crystal & space group & case & method & mean atomic volume [A^3/atom] \\
\hline
Pd$_2$BiTe & P$\bar{6}$m2 & - & OFR2 & 21.7 \\
Sr$_4$Zn$_8$SnGeSi$_6$ & I$\bar{4}$2m & under an applied pressure of 2.5 GPa & PBEsol & 18.8 \\
TiV4Mo & F-43m & - & HSE06 & 14.1 \\
CaInAsSe & R3m & - & SevenNet-0 (machine-learned potential) & 32.9 \\
KCN$_5$O$_2$ & Cc & - & SevenNet-0 (machine-learned potential) & 15.8 \\
AuCu$_3$Sn$_4$ & P$\bar{3}$m1 & - & PBEsol & 19.3 \\
CuInGeS$_4$ & I$\bar{4}$ & - & r²SCAN & 22.4 \\
Cu2TlAlSe4 & I-42m & - & PBEsol & 23.2 \\
CaCu$_4$In & F$\bar{4}$3m & (110)-plane biaxial strain: +3% & PET-OMat-S (machine-learned potential) & 16.5 \\
Au$_5$Cu$_3$ & I4mm & - & r²SCAN & 15.4 \\
Hg$_4$AgAl$_3$ & P4/mmm & - & vdW-DF3-opt1 & 20.0 \\
Rb2MgBr2Cl2 & I4/mmm & - & PET-MAD-S 1.6 (machine-learned potential) & 30.8 \\
K$_4$Mg$_2$SnSi & Amm2 & - & PBEsol+D3(BJ) & 33.5 \\
FeGaO$_4$ & I4$_1$md & (001)-plane biaxial strain: -1.6% & r²SCAN & 9.3 \\
CsBS$_2$ & Immm & - & PBEsol & 25.3 \\
BeZnSeTe & Pmm2 & -1% biaxial strain in the (010) plane & r²SCAN+D3(BJ) & 21.8 \\